Computed values

r2SCAN run on CrFeIr2 (Pmm2), neutral Cr vacancy, 32-atom cell (remark: doubtful) finished: mean outward shift of the defect site's first shell of neighbours = -0.044 Å, largest shift of a host atom = 0.087 Å
r2SCAN run on Nb5Ru3 (P4/mmm), neutral Nb-on-Ru antisite (site 2 of 2), 32-atom cell finished: mean outward shift of the defect site's first shell of neighbours = 0.007 Å, largest shift of a host atom = 0.025 Å
r2SCAN run on Pd4Sn (Fdd2), neutral Pd-on-Sn antisite, 30-atom cell finished: mean outward shift of the defect site's first shell of neighbours = -0.005 Å, largest shift of a host atom = 0.055 Å
r2SCAN run on SrPd4Ag (F-43m), neutral Ag vacancy, 24-atom cell finished: mean outward shift of the defect site's first shell of neighbours = 0.009 Å, largest shift of a host atom = 0.140 Å
r2SCAN run on RhPd2In4 (I4/mmm), neutral Rh-on-In antisite (Rh_In), 28-atom supercell finished: mean outward shift of the defect site's first shell of neighbours = 0.120 Å, largest shift of a host atom = 0.284 Å
r2SCAN run on HfCo2Ga (Fm-3m), neutral Ga vacancy (V_Ga), 32-atom supercell finished: mean outward shift of the defect site's first shell of neighbours = 0.028 Å, largest shift of a host atom = 0.046 Å
r2SCAN+D3(BJ) run on Po2Bi2Se (R-3m), neutral Bi vacancy, 35-atom cell finished: mean outward shift of the defect site's first shell of neighbours = -0.044 Å, largest shift of a host atom = 0.203 Å
PBEsol run on Fe3Pt13 (Amm2), neutral Pt vacancy (site 4 of 7), 32-atom cell finished: mean outward shift of the defect site's first shell of neighbours = -0.038 Å, largest shift of a host atom = 0.057 Å
r2SCAN run on Y8Ge3PS4 (R-3m), neutral S vacancy (V_S) (site 1 of 2), 32-atom supercell finished: mean outward shift of the defect site's first shell of neighbours = 0.027 Å, largest shift of a host atom = 0.030 Å
r2SCAN+D3(BJ) run on MgBi2Te4 (R-3m), neutral Bi vacancy (V_Bi), 28-atom supercell finished: mean outward shift of the defect site's first shell of neighbours = 0.017 Å, largest shift of a host atom = 0.187 Å
r2SCAN run on PdAg3 (P6_3/mmc), neutral Pd vacancy (V_Pd), 24-atom supercell finished: mean outward shift of the defect site's first shell of neighbours = -0.017 Å, largest shift of a host atom = 0.019 Å
r2SCAN run on ScTi2Co3 (P4/mmm), neutral Co-on-Ti antisite (Co_Ti), 24-atom supercell (remark: doubtful) finished: mean outward shift of the defect site's first shell of neighbours = -0.017 Å, largest shift of a host atom = 0.090 Å
r2SCAN+D3(BJ) run on NbSiSe (P4/nmm), neutral Se vacancy (V_Se), 48-atom supercell finished: mean outward shift of the defect site's first shell of neighbours = 0.035 Å, largest shift of a host atom = 0.084 Å
PBEsol run on Mg14YMn (P-6m2), neutral Mn-on-Mg antisite (Mn_Mg) (next to 12 Mg), 32-atom supercell finished: mean outward shift of the defect site's first shell of neighbours = -0.055 Å, largest shift of a host atom = 0.130 Å
PBEsol run on La2RuFeSi4 (Amm2), neutral Fe-on-Si antisite (Fe_Si) (site 2 of 4), 32-atom supercell finished: mean outward shift of the defect site's first shell of neighbours = -0.042 Å, largest shift of a host atom = 0.056 Å
r2SCAN run on YMn4Si2 (Cmmm), neutral Mn-on-Si antisite, 28-atom cell finished: mean outward shift of the defect site's first shell of neighbours = -0.017 Å, largest shift of a host atom = 0.088 Å